First-principles data

1. Ag cluster with 6 atoms on Al(111), lowest in energy among the flat-lying isomers: r2SCAN+rVV10 shortest Ag-Ag bond length in the cluster 2.80 Å, minimum distance to surface Al atoms 2.63 Å, net spin magnetization of the cluster by Hirshfeld partitioning 0.0 μ_B, cluster–substrate binding energy excluding the relaxation of the detached cluster (positive = bound) 7.66 eV
2. aqueous conversion of [YF5(H2O)]²⁻ (octahedral, singlet) to [YF5(H2O)2]²⁻ (pentagonal bipyramidal, singlet), balanced with H2O(l): LC-ωPBE-D3(BJ)/SMD//B3LYP-D4 with no outer waters (remark: not checked against measurements) ΔG° at 25 °C 21.0 kJ mol⁻¹
3. SiGe (F-43m) with Sn on 0.926% of the Si sites (2.2×10²⁰ cm⁻³), ordered alloy, periodic array of neutral dopants, at the undoped r2SCAN lattice, no spin-orbit coupling: TASK on r2SCAN geometries (remark: not checked against measurements) number of delocalized host-band carriers per dopant atom 0.00
4. layered hexagonal polymorph of Al$_{0.67}$Sc$_{0.33}$N (kept unbuckled) with zinc on 18.8% of the metal sites and 6.25% of the nitrogen sites vacant for charge balance, σ = 0, single SQS configuration, Al$_{23}$Sc$_{16}$Zn$_{9}$N$_{45}$: r2SCAN+rVV10 (remark: not checked against measurements) ΔE vs. wurtzite (B4) 20.5 meV per formula unit
5. hydroxylated monoclinic ZrO$_{2}$($\bar{1}$11) with 4.5 bridging OH nm⁻², reaction Ru(chd)(CO)3 → Ru(chd)(CO)2* + CO (Ru(chd)(CO)3 = tricarbonyl(1,3-cyclohexadiene)ruthenium), 1.33 nm² of surface per supercell: HSE06-D3(BJ)//r2SCAN+rVV10 (remark: not checked against measurements) ΔE$_{rxn}$ (separated reactants → adsorbed products) -0.19 eV, energy of the separated products relative to the separated reactants 0.13 eV, desorption energy of the gaseous by-product 0.32 eV
6. interstitial C at the asymmetric 70° grain boundary (10 -6 -4 1)/(8 -6 -2 -9) in hcp Ru, site ranked 29 of 94 from the most stable by a learned potential, 0.99 solute atoms per nm²: r²SCAN shortest C-Ru contact 1.95 Å, Bader charge of the C solute -0.79 e, Voronoi cell volume of the C solute 9.9 Å^3
7. wurtzite AlN with 41.7% Sc on the cation sublattice, 0 GPa, Al$_{28}$Sc$_{20}$N$_{48}$ quasirandom supercell, single configuration, one polar domain: LDA (remark: uncertain, as one strain is very soft; functionals disagree widely) d33 96.4 pm/V
8. amorphous In-Zn oxide (In:Zn = 1:1), In atom (neighbours O at 2.03, 2.12, 2.12, 2.35, 2.38 and 2.54 Å; nearest metal Zn at 3.15 Å; 4.85 Å from the defect) at an O vacancy (charge +1; the missing O was bonded to 4 In; nearest metals In at 1.9 Å, In at 2.2 Å, In at 2.7 Å, In at 2.7 Å and Zn at 3.1 Å): LAK on r2SCAN geometries (remark: a learned potential made the glass; it may ionize in a larger cell; this form is never the stable one in HSE06) l = 0 component of the spin population in the atom's PAW augmentation sphere 0.002 electrons, p contribution to the atom's net spin in its projector augmented-wave (PAW) sphere 0.001 electrons, d-projected spin population within the atomic PAW sphere 0.000 electrons
9. gaseous RuO3F⁺, singlet, cation of: fluorotrioxoruthenium: ωB97X-D3(BJ) stockholder (Hirshfeld) charge on Ru 1.28 e, partial charge per O atom (Hirshfeld) -0.06 e, stockholder (Hirshfeld) charge on F -0.09 e
10. AlCl3/a-Si2N2O (surface groups per nm²: 1.7 NH2, 3.4 OH, 3.4 NH), molecular adsorption, coverage 0.85 nm⁻²: r2SCAN+rVV10 (remark: one small patch, and a learned potential made the glass; the surface is metastable, as it has a lower form; a bond of the surface opens) total Bader charge summed over the adsorbate atoms, net of nuclear charge -0.01 e, vacuum level shift ΔE$_{vac}$ due to adsorption 1.66 eV
11. Q³ α-cristobalite SiO$_{2}$(101) surface (4.9 SiOH nm⁻²), band of the bend of OH bonded to Hf and Si (mixed with the bend of OH bonded to Si; motion of the slab's own bonds; 2 modes per cell) at the reacting site after the step Hf-O-H* + SiH3(NiPr2) → Hf-O-SiH3* + HNiPr2 (earlier: HfCl4 binds at O-H and loses Cl as HCl, then H2O replaces the grafted group's Cl with OH, releasing HCl (three times)), computational cell 1.6 nm² in area: PBEsol (remark: such values missed their lab check in r2SCAN+rVV10; the product may have lower forms) harmonic freq. (intensity-weighted avg.) 984 cm^-1
12. aqueous conversion of [Sc(H2PO4)(H2O)5]²⁺ (octahedral, singlet, ligand bound by 1 phosphoryl O, protonated at phosphoryl O ×2) to [Sc(H2PO4)(H2O)6]²⁺ (capped trigonal prismatic, singlet, ligand bound by 1 phosphoryl O, protonated at phosphoryl O ×2), balanced by liquid water; ligand, in any protonation state: phosphate: LC-ωPBE-D3(BJ)/SMD//B3LYP-D4 with no outer waters (remark: not checked against measurements) ΔG° at 25 °C 17.1 kJ mol⁻¹
13. tetragonal (P42/nmc) Hf0.5Zr0.5O2 with Cr on 12.5% of the cation sites and compensating vacancies on 3.12% of the O sites, stress-free, one quasi-random Hf14Zr14Cr4O62 cell: r2SCAN+rVV10 (remark: the tetragonal cell is distorted, and is tetragonal only on average) mean Bader net atomic charge on chromium 1.87 e, mean Bader net atomic charge on hafnium 2.73 e, mean Bader net atomic charge on zirconium 2.69 e, mean Bader net atomic charge on oxygen -1.34 e
14. H-terminated Si(111) (one H per surface Si atom), etch step (*Si)Si(OH)3 + H2O(g) + NH3(g) → *SiH + NH3(g) + Si(OH)4(g) (H2O breaking the last Si-Si back bond, with NH3 as the proton's relay; once the site has reacted with 2 H2O), simulation box with 1.15 nm² in-plane area: HSE06-D3(BJ)//r2SCAN+rVV10 (remark: not checked against measurements) co-adsorption energy of the two reactant molecules (negative if bound) -1.04 eV
15. amorphous Si3N4 with 4.3 NH2 and 4.3 NH per nm², reaction N-H* + Ru(dmpd)2 → N-Ru(dmpd)* + Hdmpd (Ru(dmpd)2 = bis(2,4-dimethylpentadienyl)ruthenium) at a full inhibitor layer of acetic acid (bound by AcOH + NH2* → C2H3O2* + NH3; 4.3 per nm²), less one molecule per cell,, 1.16 nm² cell: optB88-vdW//r2SCAN+rVV10 (remark: not checked against measurements; its edge-sharing tetrahedra may be unusually reactive; one patch of a glass that a learned potential made; the slab has a lower form) energy of the separated products relative to the separated reactants 0.94 eV
16. two-atom system of uncharged Al and Xe in free space, lowest potential curve found, separated-atom asymptote set to zero: scalar-relativistic Hartree-Fock (remark: not checked against measurements) interaction potential at an internuclear distance of 0.25 Å 7490.0 eV, interaction potential at an internuclear distance of 0.3 Å 5002.1 eV, interaction potential at an internuclear distance of 0.35 Å 3466.8 eV, interaction potential at an internuclear distance of 0.4 Å 2449.6 eV, interaction potential at an internuclear distance of 0.45 Å 1778.8 eV, interaction potential at an internuclear distance of 0.5 Å 1330.7 eV
17. dissociation of adsorbed PF$_{2}$ into adsorbed PF and an adsorbed F atom on Si-terminated IrSi(011) (axes b < a < c): rev-vdW-DF2 (remark: this method missed its lab check) forward barrier E$_{a}$,fwd, referenced to the adsorbed reactant 0.38 eV
18. amorphous oxide with a metal composition of In:Ga:Zn = 2:1:2, O atom (neighbours Zn at 1.90 Å (which has 4 O), Zn at 2.05 Å (4 O), In at 2.14 Å (6 O); 2.98 Å from the defect) at an O vacancy (charge +2; the missing O was bonded to 1 In, 1 Ga and 1 Zn; nearest metals Zn at 2.3 Å, Ga at 2.7 Å, In at 3.0 Å, In at 3.1 Å and Ga at 3.4 Å): HSE06 on r2SCAN geometries (remark: such values missed their lab check; a learned potential made the glass) oxygen-17 quadrupolar coupling C_Q -3.29 MHz, quadrupolar asymmetry 0.64
19. gaseous AlCl(SH), name: chloro(sulfanyl)aluminium: ωB97M-V without VV10//ωB97X-D3(BJ) dipole moment 2.22 D
20. gaseous dimethylsilane (SiH2Me2), Si atom (bonded to 2 H and 2 C), free molecule: RPBE ΔSCF on r2SCAN+rVV10 geometries Si 2p3/2 core-electron binding energy (CEBE) relative to vacuum after calibration to a single measured line 106.24 eV, Si 2p3/2 core-level shift with respect to Si bound to 4 H atoms in gaseous SiH$_{4}$ -0.86 eV
21. monoclinic (P21/c) HfO2 with Si on 6.25% of the cation sites and uncompensated vacancies on 3.12% of the O sites, stress-free, one quasi-random Hf30Si2O62 cell: PBEsol (remark: not checked against measurements) shortest lattice parameter of the pseudocubic cell 5.093 Å, b$_{pc}$ (a$_{pc}$ ≤ b$_{pc}$ ≤ c$_{pc}$) 5.120 Å, pseudocubic long-axis length 5.295 Å
22. the gas-phase reaction SiBr(OMe)3 → Si(OMe)3 + Br: a collision-limit estimate on CCSD(T)//PBE0-D3(BJ) (remark: not checked against measurements) upper-limit estimate of log10(k$_{∞}$ / s⁻¹) at T = 200 °C -30.2, upper-limit estimate of log10(k$_{∞}$ / s⁻¹) at T = 300 °C -22.0, upper-limit estimate of log10(k$_{∞}$ / s⁻¹) at T = 400 °C -16.2
23. N occupying the oxygen site in amorphous 1:1:2 In-Ga-Zn oxide, O site with Ga–O = 1.88 Å and Zn–O = 2.02, 2.07, 2.08 Å before defect formation, E$_{F}$ = E$_{CBM}$, chemical potentials from ½N$_{2}$ and ½O$_{2}$: HSE06 (remark: a learned potential made the glass; not checked against measurements, and a related check on crystals missed; one site in one model; may include the glass's own relaxation; includes a lasting rearrangement of the glass) formation energy at charge -1 3.07 eV
24. gas-phase dissociative electron attachment e⁻ + Ti(NEtMe)3 → Ti(NEtMe)2 + NEtMe⁻: PBE0-D3(BJ)//ωB97X-D3(BJ) (remark: not checked against measurements) 0 K thermochemical limit for the reaction 2.88 eV
25. Cu⁺ + PH$_{3}$ + 2e⁻ product channel in the electron ionization of gas-phase Cu(PH$_{3}$): r2SCAN-D4//ωB97X-D3(BJ) (remark: not checked against measurements) 0 K thermochemical limit for the reaction 9.04 eV
26. surface reaction SiHN(C(CH$_{3}$)(NCH$_{3}$))(CH$_{3}$)(ads) → SiN(C(CH$_{3}$)(NCH$_{3}$))(CH$_{3}$)(ads) + H(ads) on Co(0001): RPBE//rev-vdW-DF2 (remark: not checked against measurements) reaction energy relative to isolated adsorbed species, without coadsorbate interactions -0.60 eV
27. bare Cu(111), reaction Et2S → C4H9S* + H* (by C-H scission; Et2S = diethyl sulfide), 0.88 nm² cell: RPBE//r2SCAN+rVV10 (remark: r2SCAN+rVV10 missed its lab check on barriers) E$_{TS}$ − E$_{IS}$, with the adsorbed state as initial state (IS) 1.66 eV, energy of the transition state with respect to the separated reactants 1.83 eV
28. Si0.5Ge0.5(100)-(2×1), with one H on each dimer atom, band of the Ge-H stretch of GeH bonded to Ge and two Si (one mode per cell) at the reacting site after the step Si-H* + Hf(NMe2)4 → Si-Hf(NMe2)3* + HNMe2, 1.2 nm² cell: rev-vdW-DF2 (remark: one random arrangement of the alloy; the product may have lower forms) harmonic vibrational frequency 1962 cm^-1
29. Ga-Zn-O in the amorphous phase (Ga:Zn at. ratio 1:2), Zn atom (bonded to 4 O; 3.44 Å from the defect) at interstitial H (charge -1; as H on metal; nearest metals Ga at 1.5 Å, Zn at 2.2 Å, Zn at 2.3 Å, Zn at 2.9 Å and Zn at 3.4 Å): r²SCAN (remark: such values missed their lab check; a learned potential made the glass; usually not the lowest form at this charge) nuclear quadrupole coupling constant C_Q of ⁶⁷Zn 40.2 MHz, quadrupolar asymmetry 0.45
30. Zn-doped Σ19 (116)[1$\bar{1}$0] symmetric tilt grain boundary in bcc Mo, preferred segregation site, areal solute density 1/0.61 nm⁻²: r²SCAN minimum Zn-Mo distance from the solute 2.58 Å, Bader charge of the Zn solute -0.46 e, Voronoi cell volume of the Zn solute 14.3 Å^3
31. the gas-phase reaction CH3CH2CH2N(CH3)CH3 → CH3CH2CH2 + N(CH3)2: PBE0-D3(BJ) (remark: not checked against measurements) reaction enthalpy Δ$_{r}$H at T = 298 K 310.3 kJ mol⁻¹, ΔS$_{reaction}$ (T = 298 K, P = 1 bar) 206 J/(mol K)
32. monoclinic HfO2 (P21/c), interstitial Ir, net spin 2 μB at charge +5 and 1 μB at charge +4: r²SCAN (remark: an unsure charge correction; one charge would lose its carrier to a band; the host also self-traps holes; such energies were too low in their lab check) vertical valence-band-to-defect transition energy, initial charge +5 0.36 eV